Formula; Space group; System; Method; Result
hexagonal ZrNbC2; P-6m2, no. 187; external pressure of 5 GPa; HSE12; "D(E) averaged from about 0.2 eV below to about 0.2 eV above EF 0.362 states/eV per atom; Fermi-surface average of vF 6.542 10⁵ m/s"
monoclinic Zr2VS4Te2; Cm, no. 8; +4.5% shear deformation between [010] and [001]; r2SCAN+D3(BJ); "D(E) averaged from about 0.2 eV below to about 0.2 eV above EF 0.392 states/eV per atom; DOS spin polarization near EF 70.27 %; maximum local spin moment 1.534 μ_B; strain energy 4.185 meV atom⁻¹; stress in shear 1.192 GPa"
orthorhombic WB; -; +1.6% [010] uniaxial strain, lateral dimensions fixed; r2SCAN; "D(E) averaged from about 0.2 eV below to about 0.2 eV above EF 0.393 states/eV per atom; Fermi-surface average of vF 6.714 10⁵ m/s; strain energy 4.505 meV atom⁻¹; axial stress under uniaxial loading (tensile positive) 8.244 GPa"
rhombohedral Ge3Pb4C3; R3m, no. 160; -; BLYP; D(E) averaged from about 0.2 eV below to about 0.2 eV above EF 0.352 states/eV per atom